Ga16Co3Dy4 (P4/mmm) / r2SCAN / PDOS(EF) of dysprosium 5d orbitals per eV per atom of Dy: 0.18 / PDOS(EF) of cobalt 3d orbitals per eV per atom of Co: 0.31 / PDOS(EF) of gallium 4s orbitals per eV per atom of Ga: 0.019 / PDOS(EF) of gallium 4p orbitals per eV per atom of Ga: 0.11
In9LaCa2 (P4/mmm) / r2SCAN / PDOS(EF) of calcium 3d orbitals per eV per atom of Ca: 0.38 / PDOS(EF) of lanthanum 5d orbitals per eV per atom of La: 0.68 / PDOS(EF) of lanthanum 4f orbitals per eV per atom of La: 0.13 / PDOS(EF) of indium 5s orbitals per eV per atom of In: 0.097 / PDOS(EF) of indium 5p orbitals per eV per atom of In: 0.32
Pt3Fe2Nb (P4/mmm) / r2SCAN / PDOS(EF) of niobium 4d orbitals per eV per atom of Nb: 0.57 / PDOS(EF) of iron 3d orbitals per eV per atom of Fe: 0.64 / PDOS(EF) of platinum 5d orbitals per eV per atom of Pt: 0.19
ZrFe2GeC (Cmcm) / r2SCAN / PDOS(EF) of zirconium 4d orbitals per eV per atom of Zr: 0.41 / PDOS(EF) of iron 3d orbitals per eV per atom of Fe: 0.43 / PDOS(EF) of germanium 4s orbitals per eV per atom of Ge: 0.009 / PDOS(EF) of germanium 4p orbitals per eV per atom of Ge: 0.074 / PDOS(EF) of carbon 2p orbitals per eV per atom of C: 0.079